{"formula": "a-La2O3-TiO2-HfO2-SiO2 (molar ratio 23.5:38.3:21:17.3)", "xc": "r2SCAN", "remark": "a learned potential made the glass", "static dielectric constant": 19.5}
{"formula": "a-SiO2-B2O3-GeO2 (molar ratio 61.4:20.5:18.1)", "xc": "r2SCAN", "remark": "a learned potential made the glass", "static dielectric constant": 3.81}